NbScSi2 (010) (Pmn2_1, No. 31), 13.9 Å film; vdW-DF; VBM depth below vacuum: 2.0 eV
Sc4YN5 (R-3m, No. 166), neutral vacant Sc site (site 2 of 2), 30-atom cell; PBEsol; mean outward displacement of first-shell atoms from the defect site: 0.162 Å; largest displacement magnitude among host-lattice atoms: 0.164 Å
CdCa3O4 (110) (P4/mmm, No. 123), 7.1 Å film; r²SCAN (remark: doubtful: it includes the strain energy of another functional's geometry); E_surf: 0.8 J m-2
Al2PAs (R3m), Pb substituting for Al (next to 1 As and 3 P), under -1.2% of biaxial strain in the (0001) plane ({111} on the underlying cubic axes), 1 in 14; LDA (remark: doubtful); net μ_spin per cell: 0.159 Bohr magnetons; highest spin moment of any atom: 0.017 Bohr magnetons